Calculated properties

Formula & System & Theory & Remark & Highest harmonic wavenumber [cm-1] \\
\hline
[Mo(NH3)(H2O)5]³⁺ dissolved in water & quartet state, octahedral geometry & B3LYP-D4/C-PCM with no outer waters & - & 3792 \\
MoO3(C9H6NO)(OH)²⁻ (aq) & distorted octahedral, singlet, ligand bound by 1 phenolic O and 1 ring N; ligand, in any protonation state: 8-hydroxyquinolinate & B3LYP-D4/C-PCM with no outer waters & - & 3821 \\
[TeOF3(OH)2]- in aqueous media & oct., spin mult. 1 & B3LYP-D4/C-PCM with no outer waters & - & 3721 \\
[Hf(C2O4)(OH)2(H2O)3] in water & pentagonal bipyramidal, singlet, ligand bound by 2 carboxyl O; ligand, in any protonation state: oxalate & B3LYP-D4/C-PCM with no outer waters & - & 3832 \\
[Ru(NH3)4(OH)(H2O)]+ in water & oct., spin mult. 1 & B3LYP-D4/C-PCM with no outer waters & - & 3792 \\
aqueous [Cd(HO2)(H2O)5]⁺ & octahedral, singlet, ligand bound by 1 O, protonated at O; ligand, in any protonation state: peroxide & B3LYP-D4/C-PCM with no outer waters & a structure keeps a stray imaginary mode & 3831 \\
[Zn(C6H4O2)(OH)(H2O)]- in aqueous media & distorted tetrahedral, singlet, ligand bound by 2 phenolic O; ligand, in any protonation state: catecholate & B3LYP-D4/C-PCM with no outer waters & - & 3823 \\
[Y(OH)4(H2O)2]- in aqueous media & S = 0 state in a distorted octahedral environment & B3LYP-D4/C-PCM with no outer waters & - & 3848 \\